Calculated properties

Q: What does DFT-HSE06 give for SnPb3MgTe5 in R3m, #160 (R3m chemical order, 7% hetero-pairs) (remark: doubtful: it includes the strain energy of another functional's geometry)?
A: The ΔE relative to the R3m ordered structure (29% unlike pairs) is 5.470 meV per atom.

Q: What does DFT (LDA) give for In4Al3Sb7 in R3m (R3m order with 43% unlike pairs) (remark: doubtful: it includes the strain energy of another functional's geometry)?
A: The ΔE relative to the R3m ordered structure (29% unlike pairs) is -1.018 meV per atom.